AmSbO4 in P21/c was studied in HSE06 hybrid DFT, where its computed band gap equals 2.34 eV.